compound, symmetry, case, theory, remark, result, experiment
Ir₂Rh₃, P2₁/m, -, PET-OMAD-S (machine-learned potential), -, volume per atom 13.7 A^3/atom, -
Cd₅ZnSe₆, P3m1, "neutral Se monovacancy (site 5 of 6), 36-site supercell", GGA-PBEsol, -, computed maximum gap around the Fermi energy 0.819 eV; computed energy of the lowest unoccupied state relative to the highest occupied state 0.819 eV, -
(0 1 0)-oriented W₃Mo₂Ni surface, Amm2, 9.7 Å thin film, r²SCAN, -, work function Φ 4.17 eV, -
Sc3ZnGa3Ge2, P-62m, "(10-10) surface, 11.8 Å film", r²SCAN, -, ⟨d_NN⟩ 2.620 Å; film thickness (nucleus to nucleus) 10.24 Å; shortest interatomic distance 2.506 Å, -
TiCuAu₈, C2/m, -, DFT-LDA, doubtful: it includes the strain energy of another functional's geometry, E_f -0.13 eV per atom, -
α-germanium(II) telluride, R3m, -, HSE, -, computed maximum gap around the Fermi energy 0.768 eV; computed energy of the lowest unoccupied state relative to the highest occupied state 0.768 eV, optical gap 0.5 eV
Ti₄Ni₄Ge₃Si₅, Pm, "Co incorporated on the Ni sublattice (site 1 of 4), 1 in every 8 substituted", r²SCAN, -, substitutional energy 0.27 eV, -
(1 1 0)-oriented La₄CuZn surface, P4/mmm, 10.5 Å thin film, vdW-DF3-opt1, -, computed VBM–CBM gap 0.00 eV, -